First-principles data

tetragonal PbTiO₃
functional: r2SCAN
remark: doubtful: it relaxed to a cell whose proportions differ from the given one's by over 8%
strong-absorption onset (α = 10 μm⁻¹): 3.561 eV
R(589 nm): 20.45 %
refractive index at 589 nm: 2.651
imaginary part of the refractive index at 589 nm: 0.000
refractive index at 193 nm: 2.527
imaginary part of the refractive index at 193 nm: 1.631
experiment: refractive index 2.6977 (at 589 nm)